First-principles data

HISS+SOC predicts that Pb3Sn3S2Se4 in P-3m1 (under uniaxial strain of +1.5% in the [1-100] direction) has a strain-induced change in total energy of 1.602 meV per atom and a uniaxial tensile stress (negative in compression) of 0.793 GPa.
MACE-MPA-0 (machine-learned potential) predicts that Mo4Rh in R-3m has an E_f of 0.09 eV/atom.